First-principles data

free-standing (010) slab of polar orthorhombic (Pca21) HfO2 with 6 cation layers, polar axis along c, 2 HCl adsorbed on each surface per 26 Å² cell by LDA on r2SCAN+rVV10 geometries (remark: not checked against measurements; sensitive to the arrangement of H) => absolute value of the vacuum-level discontinuity across the film 0.00 eV
freestanding (110)-oriented tetragonal Hf0.5Zr0.5O2 (P42/nmc) thin film with a thickness of 6 cation layers, indexed with a = 3.6 Å, b = 3.6 Å, c = 5.2 Å, alternating Hf/Zr layers, coverage of 2 H2O per 26 Å² surface cell on each side by r2SCAN+rVV10 (remark: not checked against measurements; it may have no barrier to the lower form; sensitive to the arrangement of H; only metastable) => absolute value of the vacuum-level discontinuity across the film 0.01 eV, ionisation potential shift relative to the clean slab (measured from the bulk valence band maximum, averaged over the two faces) -2.12 eV
free-standing (110) slab of polar orthorhombic (Pca21) ZrO2 with 8 cation layers, polar axis along c, 2 H2O adsorbed on each surface per 37 Å² cell by r2SCAN+rVV10 (remark: not checked against measurements; sensitive to the arrangement of H) => absolute value of the vacuum-level discontinuity across the film 0.01 eV, ionisation potential shift relative to the clean slab (measured from the bulk valence band maximum, averaged over the two faces) 0.56 eV